DFT results

compound; system; method; remark; Ti 2p3/2 CLS relative to the substrate component [eV]; final-state (screening) contribution to the Ti 2p3/2 binding energy shift from the substrate line [eV]
bare anatase TiO2(101); "surface Ti atom (bonded to 5 O, and to N of the adsorbate; 0.3 Å below the adsorbate-free surface's top heavy atom) beside the adsorbed product of the step Ta(NMe2)5 → Ta(NMe2)4* + NMe2*, coverage 0.86 per nm²"; r2SCAN ΔSCF on r2SCAN+rVV10 geometries; "its lab check passed, but had no case like this; the product may have lower forms; less sure, as electrons probably drifted into a level that the hole pulls down; less sure for a transition metal in a compound"; -0.67; -0.09